HfO<sub>2</sub>(-111) (monoclinic, fluorinated, F coverage 18.3 nm⁻²), C atom (bonded to 3 H and Al; one of 2 alike) of intact adsorbed AlMe3, coverage 0.76 × 10¹⁴ cm⁻² / PBEsol ΔSCF on r2SCAN+rVV10 geometries (remark: not checked against measurements; the surface is metastable, as it has a lower form; partly dissociated, with a bond stretched by over 18%; at best metastable, as a reacted form is lower; a bond of the surface opens) / C 1s BE shift from the vapor-phase AlMe3 value for C with bonds to 3 H and Al: 0.17 eV
m-zirconium(IV) oxide, Y-N pair (YZr–NO), charge +1, spin 1/2, on the O site with 3 Zr at a mean 2.09 Å, about C1 symmetry, nucleus: Zr with 7 O at 2.04 to 2.30 Å, 3.14 Å from the atom with the most spin / r2SCAN on HSE06 geometries (remark: the isotropic part is numerically unsure by about 3 MHz; the isotropic part lacks core polarization; in a test radical the isotropic part was over 25% off the all-electron value) / isotropic ⁹¹Zr HFCC: -16.1 MHz
dissociation of adsorbed SiH<sub>2</sub>I<sub>2</sub> into adsorbed SiH<sub>2</sub>I and I on the Si-terminated C54-TiSi<sub>2</sub>(111) surface precovered with 10.3 CH<sub>3</sub>/nm², surface cell area 1.36 nm² / r2SCAN+rVV10//rev-vdW-DF2 (remark: the same calculation in rev-vdW-DF2 missed its lab check on clean surfaces' barriers; the layer has a lower arrangement that the search missed; the surface itself rearranges; counts from the reactant's rearranged layer; may include a further rebuilding of the surface; the barrier may be too low, as DFT didn't follow the whole path) / transition-state energy relative to the gas-phase reactant: 1.29 eV
non-crystalline In-Zn oxide of metal composition In:Zn = 2:1, O atom (bonded to 3 In; to 2 In and 1 Zn without the defect; 1.90 Å from the defect) at an O vacancy (charge +2; the missing O was bonded to 3 In; nearest metals In at 2.0 Å, In at 2.0 Å, In at 2.2 Å, In at 3.4 Å and In at 3.4 Å) / DFT-r2SCAN (remark: not checked against measurements; a learned potential made the glass; without the cell's charged background, about 0.2 eV higher per unit of positive charge; with the core hole its sign may differ) / O 1s XPS binding energy shift (initial-state approximation) referenced to the mean of all O sites in the defect-free film: 0.06 eV / ΔE<sub>B</sub>(O 1s, initial state) with respect to the same site in the defect-free cell: 0.18 eV
free-standing (010) slab of polar orthorhombic (Pca21) Hf<sub>0.5</sub>Zr<sub>0.5</sub>O<sub>2</sub> with 6 cation layers, polar c axis, layer-by-layer Hf/Zr ordering, 1 adsorbed H<sub>2</sub>O per face per 27 Å² surface unit cell / HSE06 on r2SCAN+rVV10 geometries (remark: the same calculation in r2SCAN+rVV10 missed its lab check; the bare film is only metastable) / average adsorption energy E<sub>ads</sub> per H<sub>2</sub>O molecule, referenced to the clean slab (negative if favourable): -1.740 eV
hydroxylated β-Ga2O3(010), with 5.8 terminal OH and 5.8 bridging OH per nm², surface Ga atom (bonded to 4 O, and to F of the adsorbate; 1.8 Å below the adsorbate-free surface's top heavy atom) beside intact adsorbed MoF6, coverage 0.73 per nm² / r2SCAN ΔSCF on r2SCAN+rVV10 geometries (remark: its lab check passed, but had no case like this; its calibration, in a metal, may not carry over; at best metastable, as a reacted form is lower; a bond of the surface opens) / BE(Ga 2p3/2) relative to E<sub>vac</sub> of the surface prior to adsorption (single-line experimental calibration): 1122.97 eV
the reaction SiH3Cl* → SiH2Cl* + H* on Si/Ti-terminated Ti5Si3(0001) / r2SCAN+rVV10//rev-vdW-DF2 (remark: the same calculation in rev-vdW-DF2 missed its lab check; run without spin, with rev-vdW-DF2's change with spin added; the program warned about an electronic state; the saddle has no imaginary mode on a rigid slab; the barrier may be too low, as DFT didn't follow the whole path; it probably has a faster way to split) / E<sub>a</sub> from the adsorbed reactant: 0.37 eV
non-crystalline In-Zn oxide of metal composition In:Zn = 1:3, Zn atom (neighbours O at 1.95, 2.02 and 2.15 Å; H at 1.63 Å; nearest metal Zn at 3.09 Å; 1.63 Å from the defect) at two interstitial H from a split H2 (charge 0; as one H on metal and a hydroxyl; the metals nearest to either H are Zn at 1.6 Å, Zn at 1.7 Å, Zn at 2.5 Å, Zn at 2.5 Å and In at 2.7 Å) / r2SCAN ΔSCF (remark: not checked against measurements; a learned potential made the glass; includes a lasting rearrangement of the glass) / E<sub>B</sub>(Zn 2p) − ⟨E<sub>B</sub>(Zn 2p, defect-free film)⟩: 0.25 eV
alpha-quartz silicon(IV) oxide (P3<sub>2</sub>21), Cu-Zr pair (Cu<sub>i</sub>–Zr<sub>Si</sub>), charge +2, spin 1/2, about C1 symmetry, nucleus: O with 2 Si at 1.64 to 1.66 Å and 1 Cu at 2.28 Å, 2.28 Å from the atom with the most spin / DFT-HSE06 / ¹⁷O hyperfine coupling (A<sub>xx</sub> + A<sub>yy</sub> + A<sub>zz</sub>)/3: -15.8 MHz / ¹⁷O dipolar hyperfine coupling T (A∥ = a<sub>iso</sub> + 2T): -5.11 MHz / eQV_zz/h at the ¹⁷O nucleus: -4.68 MHz / EFG asymmetry (V<sub>xx</sub> − V<sub>yy</sub>)/V<sub>zz</sub>: 0.84 / Voronoi spin population of the atom: 0.024 electrons / spin-up minus spin-down s occupation in the atom's PAW sphere: 0.002 electrons
Si<sub>2</sub>H<sub>6</sub>* → SiH<sub>3</sub>SiH<sub>2</sub>* + H* step on NiSi(111) with Ni/Si termination and a dmap precoverage of 1.9 nm⁻², 1.54 nm² cell, dmap: 1-dimethylamino-2-propoxide / r2SCAN+rVV10//rev-vdW-DF2 (remark: the same calculation in rev-vdW-DF2 missed its lab check on clean surfaces' barriers; the layer rearranges into a lower form than its reference; the layer has a lower arrangement that the search missed; the surface itself rearranges) / reverse activation barrier from the separately adsorbed products: 1.18 eV
dipalladium silicide (P-62m), Re diffusing by the vacancy mechanism, occupying the Pd lattice site, associated with a missing Pd atom / PBEsol on r2SCAN geometries (remark: not checked against measurements) / binding energy of the solute–vacancy pair (positive values mean binding): 0.33 eV
amorphous In-Ga oxide (In:Ga = 1:2), O atom (bonded to 2 In and 1 Ga; 2.96 Å from the defect) at interstitial H (charge -1; as a hydroxyl; nearest metals Ga at 2.4 Å, Ga at 2.4 Å, Ga at 2.5 Å, Ga at 2.7 Å and In at 2.9 Å) / DFT-r2SCAN (remark: such values missed their lab check; a learned potential made the glass; metals trap two of the electrons, and in HSE06 such forms are almost never as stable as charge +1; includes a lasting rearrangement of the glass) / ¹⁷O quadrupolar coupling constant C_Q: 5.63 MHz / electric-field-gradient (EFG) asymmetry η: 0.32
tantalum(IV) carbide (Fm-3m), free-standing (110) slab, 0.63 nm thick,, 4-layer slab / RPBE on rescaled r2SCAN geometries / N(E<sub>F</sub>): 0.354 states/(eV atom)
amorphous Ni60Al15C25, melt-quenched, begun with parallel moments / DFT-PBEsol (remark: some light atoms bonded to each other; a learned potential made the glass) / mass per unit volume: 6.99 g cm⁻³
tetragonal (P42/nmc) HfO<sub>2</sub> co-doped with 6.25 at.% La and 6.25 at.% V (cation basis), fully relaxed, single Hf<sub>28</sub>La<sub>2</sub>V<sub>2</sub>O<sub>64</sub> SQS / r2SCAN+rVV10 (remark: the tetragonal cell is distorted, and is tetragonal only on average) / average effective coordination number of O: 3.0 / average bond length l<sub>av</sub> of O: 2.090 Å
Te-site-doped CdTe (F-43m) with 9.0×10²⁰ P atoms per cm³ (6.25% of that sublattice), periodically repeated neutral impurity, at the pure host's r2SCAN+rVV10 lattice constants, SOC not included / HSE06 on r2SCAN geometries (remark: not checked against measurements) / p/N<sub>A</sub>: 1 / computed bandgap of the undoped material: 1.541 eV